First-principles data

We ran r2SCAN on Ca substituting for Mo in wolframite-type NiMoO4 (space group P2/c) (1 in 4) (remark: not the ground state) and found that its net spin magnetisation per cell is 4 Bohr magnetons and its largest local magnetic moment (spin contribution) is 0.995 Bohr magnetons.

When orthorhombic CrMg<sub>5</sub>O<sub>18</sub>Si<sub>6</sub> (space group #44) (close pair) is calculated with PBEsol, the net spin magnetisation per cell is 8 Bohr magnetons, the largest local magnetic moment (spin contribution) is 3.206 Bohr magnetons and the E(pair) − E(isolated defects) is 0.016 eV.